AuLiO6Ta2 [R3] | SevenNet-0+D3(BJ) (machine-learned potential) | heat of formation -2.23 eV per atom
AuLi2P [P63/mmc], under biaxial strain of +1.2% in the (0001) plane | DFT-PBEsol | (0001) out-of-plane strain -0.393 %
Ba2FeO6Zr [Fm-3m] | DFT-PBEsol | electronic DOS in a window of about ±0.2 eV centered on the Fermi energy 0.395 states/eV per atom | electron spin polarization in an energy window around EF -95.71 % | maximum spin magnetic moment on a single atom 1.630 μB
VSeTe, sheet | DFT-PBEsol | net magnetic moment μ 0.33 μ_B/atom